First-principles data

At the r2SCAN meta-GGA level, a Ga atom (bonded to 4 O; 3.24 Å from the defect) at interstitial H (charge +1; as a hydroxyl; nearest metals In at 2.7 Å, In at 2.8 Å, Zn at 2.8 Å, Zn at 2.8 Å and Ga at 3.1 Å) in amorphous In-Ga-Zn-O (In:Ga:Zn = 2:1:3) (remark: such values missed their lab check; a learned potential made the glass; includes a lasting rearrangement of the glass) shows a C_Q (e²qQ/h) of ⁷¹Ga of -16.2 MHz and a η_Q of 0.40.

According to harmonic transition-state theory on r²SCAN+rVV10//rev-vdW-DF2, SiClN(CH₃)₂(ads) → N(CH₃)₂(ads) + SiCl(ads) on ScSi(010) (Sc/Si termination, cell axes c < a < b) (remark: the same calculation in rev-vdW-DF2 missed its lab check on barriers; further bonds break past the saddle) has a 200 °C forward rate constant, log10(k/s⁻¹) of 5.8, a 300 °C forward rate constant, log10(k/s⁻¹) of 7.1 and a 400 °C forward rate constant, log10(k/s⁻¹) of 8.0.

According to ωB97M-V/C-PCM//B3LYP-D4 with no outer waters, the aqueous ligand substitution [TaO(H₃SiO₄)(OH)₃(H₂O)]⁻ + H₄SiO₄ → [Ta(H₃SiO₄)₂(OH)₄]⁻ + H₂O (ligand, in any protonation state: silicate) (remark: not checked against measurements, and ωB97M-V/SMD's mean absolute error on binding constants is 9.3 log units) has a log K_eq at 25 °C of 7.3.

At the r2SCAN meta-GGA level, an In atom (bonded to 5 O; 3.96 Å from the defect) at an O vacancy with one H 3.7 Å away (charge -1; as H on metal; the missing O was bonded to 1 In and 2 Ga; the metals nearest to the vacant site are In at 1.5 Å, In at 2.0 Å, In at 2.4 Å, In at 3.3 Å and Ga at 3.3 Å) in amorphous In-Ga mixed oxide with a molar In-to-Ga ratio of 1:1 (remark: not checked against measurements; a learned potential made the glass; it may ionize in a larger cell; metals trap two of the electrons, and in HSE06 such forms are almost never as stable as charge +1; without the cell's charged background, about 0.2 eV higher per unit of positive charge; with the core hole its sign may differ) shows an initial-state In 1s core-level shift (CLS) from the mean In binding energy in the defect-free film of -0.08 eV and an initial-state In 1s core-level shift (CLS) from the same atom's binding energy in the pristine structure of 0.01 eV.

According to r2SCAN meta-GGA, a Ga atom (bonded to 5 O; 3.99 Å from the defect) at interstitial H (charge -1; as a hydroxyl; nearest metals Ga at 2.6 Å, In at 2.7 Å, In at 2.8 Å, In at 3.0 Å and In at 3.4 Å) in amorphous In-Ga-Zn-O (In:Ga:Zn = 3:2:1) (remark: not checked against measurements; a learned potential made the glass; it may ionize in a larger cell; metals trap two of the electrons, and in HSE06 such forms are almost never as stable as charge +1; without the cell's charged background, about 0.2 eV higher per unit of positive charge; with the core hole its sign may differ) has an initial-state Ga 1s core-level shift (CLS) from the mean Ga binding energy in the defect-free film of -0.07 eV and an initial-state Ga 1s core-level shift (CLS) from the same atom's binding energy in the pristine structure of 0.03 eV.

According to ωB97X-D3(BJ), gaseous Cr(CO)4(SMe2)⁻ (doublet, anion of: tetracarbonyl(dimethyl sulfide)chromium) has a zero-point vibrational energy of 3.036 eV.

At the PBE0-D3(BJ)/SMD//B3LYP-D4 level, the aqueous cleavage of the Ge-O bond of Ge(OH)3-OSiH3 (a cluster model of SiGe's oxide) by water (6 further explicit waters, in pure water, associative path) (remark: this method missed its lab check) shows a Gibbs free energy barrier at 25 °C (largest rise from the reactants or any preceding minimum) of 41.6 kJ mol⁻¹ and a log10 of the Eyring rate constant per bond (s⁻¹) in pure water at 25 °C of 5.5.

According to RPBE ΔSCF on r²SCAN+rVV10 geometries, an I atom (bonded to Ti, and to 3 Ir of the surface) of intact adsorbed TiI4 on bare Ir(111) (coverage 0.98 per nm²) (remark: its lab check passed, but had no case like this; partly dissociated, with a bond stretched by over 18%; at best metastable, as a reacted form is lower) has an E_B(I 3d5/2) (E_F = 0, calibrated to one experimental line) of 619.89 eV.

At the r2SCAN meta-GGA level, an O atom (bonded to 2 In and 1 Ga at 1.82 to 2.09 Å) in amorphous In-Ga-Zn-O (In:Ga:Zn = 3:1:1) (defect-free, melt-quenched sample 7) (remark: such values missed their lab check; a learned potential made the glass) shows a C_Q (e²qQ/h) of ¹⁷O of 5.08 MHz and a η_Q of 0.23.

According to RPBE//rev-vdW-DF2, the reaction Rh(CH2CHCHCH2)(Cp)* → Rh(cyclo[CCHCHCHCH])(CH2CHCHCH2)* + H* on Rh(211) precovered with 7.9 O per nm² (1.78 nm² surface supercell) (remark: the surface itself rearranges; the layer rearranges into a higher form than its reference, and a lower one may exist; the reactant is unbound in this method, so this means little) has an intrinsic activation energy of the surface step, from the adsorbed reactant of 0.97 eV.

According to ωB97X-D3(BJ), the gas-phase protolysis Pt(acac)2 + (CH3)2NNH2 → Pt(CH3N(CH3)NH)(acac) + Hacac (Hacac: acetylacetone (enol), acac: acetylacetonate) has a d(Pt–N) of the new bond in the first product of 2.00 Å, a Mayer bond order (MBO) of the newly formed Pt–N bond in the first product of 1.51, a Hirshfeld charge q(Pt) in the first product of 0.24 e, a distance between the newly bonded H and O atoms in the second product of 1.01 Å and a Mayer bond order between the newly bonded H and O atoms in the second product of 0.86.

According to HSE06 hybrid DFT, Os_{Zn} in ZnO (global-minimum configuration found for each charge state) (remark: not checked against measurements) has a (+3/+2) charge transition level above the VBM at -1.5% hydrostatic volume change of 0.884 eV, a (+3/+2) charge transition level above the VBM at +1.5% hydrostatic volume change of 1.055 eV, a defect level E(+3/+2) − E_v, (001) biaxial strain of -2% of 0.810 eV, a defect level E(+3/+2) − E_v, (001) biaxial strain of +2% of 1.172 eV, a (+3/+2) charge transition level above the VBM at -1% strain under uniaxial stress along [100], most favorable defect orientation of 0.930 eV and a (+3/+2) charge transition level above the VBM at +1% strain under uniaxial stress along [100], most favorable defect orientation of 0.982 eV.

At the PBEsol ΔSCF on r²SCAN+rVV10 geometries level, a surface O atom (bonded to 2 Hf, and to Al of the adsorbate; 0.1 Å below the adsorbate-free surface's top heavy atom) beside intact adsorbed AlMe2(OiPr) on bare m-HfO₂(001) surface (adsorbed at a surface density of 0.95 × 10¹⁴ per cm²) (remark: its lab check passed, but had no case like this; the surface is metastable, as it has a lower form; at best metastable, as a reacted form is lower; a bond of the surface opens) shows a binding energy E_b of the oxygen 1s level with respect to the vacuum level of the surface without adsorbates (calibrated to one measured line) of 536.20 eV and an O 1s chemical shift referenced to the substrate's own O 1s line of 0.01 eV.

At the optB88-vdW//rev-vdW-DF2 level, CH₃CH(CH₃)OH adsorbed on the Si/Ti-terminated Ti₅Si₃(0001) surface (remark: the same calculation in rev-vdW-DF2 missed its lab check; the program warned about an electronic state) shows a ΔE_ads (negative for stable adsorption) of -1.27 eV and a ΔE_form with CH₄, H₂O and H₂ gases as the energy reference of 0.85 eV.

According to r²SCAN molecular dynamics, one impact of a neutral 25 eV H atom on rearranged form of amorphous Al2O3 with F (incident along the normal, aimed at a point 0.1 Å from the highest Al atom, on a line that passes 0.84 Å from F 1.3 Å above the top and 0.10 Å from Al at the top, slab at 0 K, depths below the host's highest atom, negative above it) (remark: one trajectory, not a mean; a learned potential made the glass) has a projectile kinetic energy at 5.6 fs of 2.90 eV, a projectile kinetic energy at 6.6 fs of 16.43 eV, a projectile kinetic energy at 8.6 fs of 21.98 eV, a projectile kinetic energy at 10.5 fs of 22.03 eV, a projectile kinetic energy at 11.5 fs of 22.02 eV and a projectile kinetic energy at 13.4 fs of 22.03 eV.

According to HISS + one-dimensional multiphonon theory with HSE06 coupling, Ge on Si's site next to interstitial Si in diamond cubic Si (Fd-3m) (net spin 1 μB at charge +1 and 0 μB at charge 0, in a metastable form at charge 0) (remark: one charge is never the lowest (negative U); it has rearranged away from the named sites; the carrier changes its orbital on the way; one vibration describes it poorly; from an extrapolated curve; such values missed their lab check badly, and real capture can be far faster) has a hole capture cross section by direct multiphonon emission at 300 K for the defect in charge state 0 of 2e-16 cm².

At the HSE06 hybrid DFT level, C on N's site next to Mg on Al's site in wurtzite AlN (P63mc) (charge 0, spin 1, about Cs symmetry, nucleus: N with 3 Al at 1.84 to 1.87 Å and 1 Mg at 1.99 Å, 3.33 Å from the atom with the most spin, mean of 2 alike) (remark: the ground state is unsure) shows a smallest-magnitude principal value of the ¹⁴N hyperfine tensor of 0.42 MHz, a nitrogen-14 hyperfine interaction tensor eigenvalue with the middle absolute value of 0.46 MHz, a principal ¹⁴N hyperfine coupling constant of largest magnitude of 3.90 MHz and a part of the ¹⁴N hyperfine constant a_iso due to core-electron spin polarization of -1.04 MHz.

At the DD-PBE0 on HSE06 geometries level, Ta_{Zr} in baddeleyite (ZrO₂) (charge 0, spin 1/2, about C1 symmetry, nucleus: Zr with 7 O at 2.05 to 2.28 Å, 3.44 Å from the atom with the most spin) (remark: hardly checked against measurements for such a metal; the isotropic part is numerically unsure by about 3 MHz; the isotropic part lacks core polarization) shows an isotropic hyperfine parameter a for zirconium-91 of -12.9 MHz.

According to r²SCAN+rVV10, the reaction AlMe2* → AlMe* + Me* (further dissociation; following AlMe3 → AlMe2* + Me*; the grafted Al is bonded to three Co of the surface) on clean Co(0001) (surface cell area 0.84 nm²) has a ΔE_ZPE for the forward barrier, measured from the beginning of the path of 0.00 eV and a ZPE correction to the reaction energy of -0.01 eV.

At the r2SCAN meta-GGA level, Niᵢ migration in sinoite (Si₂N₂O) (path: the lowest for long-range travel along one line, charge +1) (remark: a rival form or path lies close; the supercell may bias an open shell's anisotropy; a doubtful electronic state; not checked against measurements) shows an activation energy for migration under hydrostatic strain, volume change -1.5% of 0.250 eV, an activation energy for migration under hydrostatic strain, volume change +1.5% of 0.137 eV, a diffusion barrier at +2% equibiaxial strain in the (001) plane of 0.100 eV, an E_m under [100] uniaxial stress at -1% strain of 0.182 eV and an E_m under [100] uniaxial stress at +1% strain of 0.196 eV.

At the r²SCAN+rVV10 level, a freestanding (011)-oriented Hf₀.₅Zr₀.₅O₂ thin film 12 cation layers thick, cut from the ferroelectric orthorhombic Pca2_1 phase ([001] polar axis, Hf and Zr on alternating atomic planes, pristine surfaces) (remark: not checked against measurements; it may have no barrier to the lower form; only metastable) shows an ECN of cation layer 1 from the P+ surface of 4.5, an ECN of cation layer 2 from the P+ surface of 6.3, an ECN of cation layer 3 from the P+ surface of 6.6, an ECN of cation layer 4 from the P+ surface of 6.5, an ECN of cation layer 5 from the P+ surface of 6.5 and an ECN of cation layer 6 from the P+ surface of 6.4.

According to DD-PBE0, interstitial O in amorphous In-Ga-Zn oxide (In:Ga:Zn = 5:1:6) (at a site where it rests at charge 0 as a peroxide ion, with O bonded to Zn at 1.97 Å, Zn at 1.99 Å, and O bonded to In at 2.15 Å, In at 2.24 Å) (remark: a learned potential made the glass; not checked against measurements, and a related check on crystals missed; a single hole may be bound too weakly; one site in one model; includes a lasting rearrangement of the glass; a lower form of another sort isn't counted) has a defect correlation energy U_eff of -1.45 eV.

At the DLPNO-CCSD(T)/CBS//B3LYP-D4 plus ωB97M-V/SMD solvation level, Si(OH)F₂–OSiH₃ + H2O (aqueous Si–O cleavage, SiO₂ cluster model) (pure water, 4 explicit water molecules added, via the associative pathway) (remark: this method missed its lab check; in ωB97M-V/SMD it lies below a neighboring minimum, so is no barrier from that side) shows a ΔG_TS4 relative to the sum of the isolated reactants (Si-O scission, T = 25 °C) of 48.1 kJ mol⁻¹.

At the r2SCAN meta-GGA level, Zr_{La} in rhombohedral LaAlO₃ (R3̄c, No. 167) (remark: the spin is unsure) shows a number of unpaired electrons in the +1 charge state of 0.0, a number of unpaired electrons in the 0 charge state of 1 and a m_loc(Zr), q = 0, PAW-sphere projection of 0.63 μ_B.

According to TASK, interstitial oxygen near the interface between amorphous SiO₂ and the underlying amorphous InGaZnO₄ (1.2 Å into the amorphous InGaZnO4 from interface 1, bonded to 1 In + 1 O at charge +2, bonded to 2 Ga + 1 In at charge -2) (remark: one site in one model; the defect moves or rebonds away from this site; not converged with the cell's size; the same calculation in HSE06 missed its lab check) has an effective correlation energy U_eff at charge state -1 of -0.44 eV.

According to rev-vdW-DF2, HI on Ru(0001) with 2.9 preadsorbed PF₃ per nm² (1.02 nm² surface supercell) has a shortest I-Ru distance (adsorbate I, surface Ru) of 2.72 Å and an I-H bond length of the adsorbed species of 1.69 Å.

At the r²SCAN with HSE06 band edges + a polaron self-interaction correction level, B on Sn's site in Zn2SnO4 (P4122) (remark: such peaks were too low in GaN; this method missed its lab check on levels) shows an emission peak energy for radiative electron capture in charge state 0 of 0.97 eV.

According to RPBE on r²SCAN geometries, an excess Mg atom in non-crystalline Ru₅₀Zr₅₀ (inserted into the largest voids, then relaxed, average over sites) (remark: not checked against measurements; a learned potential made the glass) has an E_sol (ref. bulk Mg) of 0.43 eV.

At the HSE06 hybrid DFT level, interstitial oxygen near the interface between amorphous HfO₂ and the underlying amorphous SiO₂ (5.0 Å past interface 1 into the amorphous SiO₂, for q = 0 bound to 1 O + 1 Si, for q = -2 bound to 2 Si) (remark: one site in one model; this method missed its lab check) shows an isotropic part of the 17O hyperfine tensor at the atom with the largest spin, charge state -1 of -43.3 MHz.

At the r²SCAN on HSE06 geometries level, a nearest-neighbor Nᵢ–Fe_{Ga} pair in GaN (charge +2, spin 2, about C1 symmetry, nucleus: N with 1 N at 1.18 Å, 1 Fe at 2.04 Å and 1 Ga at 2.24 Å, part of the defect, 2.04 Å from the atom with the most spin) (remark: may be spin-contaminated) shows an e²Qq/h (¹⁴N) of 3.90 MHz and an integrated spin magnetization in the atom's Voronoi volume of -0.116 electrons.

At the HSE06 hybrid DFT level, Ni on La's site in hexagonal La2O3 (P-3m1) (net spin 2 μB at charge -1 and 1 μB at charge -2, in a metastable form at charge -2) (remark: it has rearranged away from the named sites; one vibration describes it poorly; such barriers missed their lab check, and real ones can be far lower) shows a classical electron capture barrier at charge -1 from the configuration coordinate diagram of 0.00 eV and a Marcus barrier for electron capture in charge state -1 of 0.00 eV.

According to RPBE//r²SCAN+rVV10, the etch step (*N)2(*NH)SiF + HF(g) + NH3(g) → (*N)(*NH)SiF2 + *NH + NH3(g) (HF breaking the Si-N back bond (to *N), with NH3 as the proton's relay) on NH₂/NH-terminated β-Si₃N₄(0001) (6.0 and 6.0 nm⁻², respectively) (surface unit cell of 1.50 nm²) (remark: r2SCAN+rVV10 missed its lab check on barriers; a higher saddle may lie on the way; the saddle covers only a later part of the step) has a barrier height measured from the adsorbed state of 1.39 eV and a TS energy relative to separated reactants of 0.93 eV.